Simulation summary

With B2GP-PLYP-D3(BJ)//ωB97X-D3(BJ), we obtain for the gas-phase dissociative ionization e⁻ + SiCl(OEt) → Si(OEt) + Cl⁺ + 2 e⁻ (remark: not checked against measurements) a thermochemical threshold energy at 0 K of 17.48 eV.
Calculations on the gas-phase dissociative electron attachment e⁻ + BiMe → Bi + CH3⁻ with ωB97M-V//ωB97X-D3(BJ) (remark: not checked against measurements) yield a thermochemical threshold energy at 0 K of 1.77 eV.
Calculations on dissociative electron capture by gaseous HfOF2 to give HfF2⁻ and atomic oxygen with CCSD(T)//ωB97X-D3(BJ) (remark: not checked against measurements) yield a thermochemical threshold energy at 0 K of 5.97 eV.
Calculations on the dissociation of an isolated C3F6 molecule into CF2CFCF2 and F⁻ upon capture of a free electron (parent molecule: hexafluoropropene) with B2GP-PLYP-D3(BJ)//ωB97X-D3(BJ) (remark: not checked against measurements) yield a thermochemical threshold energy at 0 K of 1.64 eV.
Calculations on the gas-phase dissociative ionization e⁻ + FCN → CN⁺ + F + 2 e⁻ (parent molecule: cyanogen fluoride) with ωB97M-V//ωB97X-D3(BJ) yield a thermochemical threshold energy at 0 K of 19.35 eV.
With r²SCAN-D4//ωB97X-D3(BJ), we obtain for the gas-phase EI fragmentation PHCl + e⁻ → [PH]⁺ + Cl + 2e⁻ (remark: not checked against measurements) a thermochemical threshold energy at 0 K of 13.77 eV.
With PBE0-D3(BJ)//ωB97X-D3(BJ), we obtain for the dissociative (e,2e) reaction of gas-phase InCl(OH) leading to neutral In(OH) and the Cl⁺ ion (remark: not checked against measurements) a thermochemical threshold energy at 0 K of 15.05 eV.
Calculations on the gas-phase dissociative electron attachment e⁻ + IrMe3 → IrMe2 + CH3⁻ with r²SCAN-D4//ωB97X-D3(BJ) (remark: not checked against measurements) yield a thermochemical threshold energy at 0 K of 2.77 eV.
With r²SCAN-D4//ωB97X-D3(BJ), we obtain for the dissociative (e,2e) reaction of gas-phase TiH4 leading to neutral TiH3 and the H⁺ ion (remark: not checked against measurements) a thermochemical threshold energy at 0 K of 16.04 eV.
Calculations on the gas-phase ion-pair formation e⁻ + Ge(allyl)Me3 → GeMe3⁺ + allyl⁻ + e⁻ with r²SCAN-D4//ωB97X-D3(BJ) (remark: not checked against measurements) yield a thermochemical threshold energy at 0 K of 8.49 eV.
Calculations on the gas-phase dissociative electron attachment e⁻ + MoCl3(OMe) → MoCl2(OMe)⁻ + Cl with ωB97M-V//ωB97X-D3(BJ) (remark: not checked against measurements) yield a thermochemical threshold energy at 0 K of 1.60 eV.
With PBE0-D3(BJ)//ωB97X-D3(BJ), we obtain for the gas-phase ion-pair formation e⁻ + H2O2 → HO2⁺ + H⁻ + e⁻ (parent molecule: hydrogen peroxide) (remark: not checked against measurements) a thermochemical threshold energy at 0 K of 13.99 eV.
With PBE0-D3(BJ)//ωB97X-D3(BJ), we obtain for the gas-phase EI fragmentation SiHF2Cl + e⁻ → [SiF2Cl]⁺ + H + 2e⁻ (remark: not checked against measurements) a thermochemical threshold energy at 0 K of 12.59 eV.
With B2GP-PLYP-D3(BJ)//ωB97X-D3(BJ), we obtain for the gas-phase dissociative ionization e⁻ + Al(OH)2 → Al(OH) + OH⁺ + 2 e⁻ (remark: not checked against measurements) a thermochemical threshold energy at 0 K of 16.32 eV.
With PBE0-D3(BJ)//ωB97X-D3(BJ), we obtain for the gas-phase EI fragmentation TaCl3Br + e⁻ → [TaCl3]⁺ + Br + 2e⁻ (remark: not checked against measurements) a thermochemical threshold energy at 0 K of 11.28 eV.
With CCSD(T)//ωB97X-D3(BJ), we obtain for the gas-phase ion-pair formation e⁻ + Si(nPr)Cl → Si(nPr)⁺ + Cl⁻ + e⁻ (remark: not checked against measurements) a thermochemical threshold energy at 0 K of 7.68 eV.
With r²SCAN-D4//ωB97X-D3(BJ), we obtain for the gas-phase dissociative ionization e⁻ + PCl2(NEtMe) → PCl(NEtMe)⁺ + Cl + 2 e⁻ (remark: not checked against measurements) a thermochemical threshold energy at 0 K of 10.03 eV.
Calculations on the gas-phase dissociative ionization e⁻ + SiCl2(NHtBu) → SiCl2 + NHtBu⁺ (rearranged) + 2 e⁻ with ωB97M-V//ωB97X-D3(BJ) (remark: not checked against measurements) yield a thermochemical threshold energy at 0 K of 7.32 eV.
With PBE0-D3(BJ)//ωB97X-D3(BJ), we obtain for the dissociation of an isolated SeCl(NH2) molecule into Se(NH2) and Cl⁻ upon capture of a free electron (remark: not checked against measurements) a thermochemical threshold energy at 0 K of -0.92 eV.
With CCSD(T)//ωB97X-D3(BJ), we obtain for the gas-phase ion-pair formation e⁻ + tBuNHNH2 → (CH3)3CNNH2⁺ + H⁻ + e⁻ (parent molecule: tert-butylhydrazine) (remark: not checked against measurements) a thermochemical threshold energy at 0 K of 9.23 eV.
Calculations on the gas-phase dissociative ionization e⁻ + SiH2(NHtBu)2 → SiH(NHtBu)2 + H⁺ + 2 e⁻ with B2GP-PLYP-D3(BJ)//ωB97X-D3(BJ) (remark: not checked against measurements) yield a thermochemical threshold energy at 0 K of 17.46 eV.
Calculations on the gas-phase dissociative electron attachment e⁻ + HfCp(OMe) → Hf(OMe) + Cp⁻ with r²SCAN-D4//ωB97X-D3(BJ) (remark: not checked against measurements) yield a thermochemical threshold energy at 0 K of 2.60 eV.
With B2GP-PLYP-D3(BJ)//ωB97X-D3(BJ), we obtain for the gas-phase dissociative electron attachment e⁻ + WO → W + O⁻ (remark: not checked against measurements; includes a large, rough spin-orbit shift; a ground state's spin is unsure) a thermochemical threshold energy at 0 K of 6.26 eV.
With B2GP-PLYP-D3(BJ)//ωB97X-D3(BJ), we obtain for the gas-phase EI fragmentation MoH2F2 + e⁻ → [MoHF2]⁺ + H + 2e⁻ (remark: not checked against measurements; a ground state's spin is unsure) a thermochemical threshold energy at 0 K of 11.50 eV.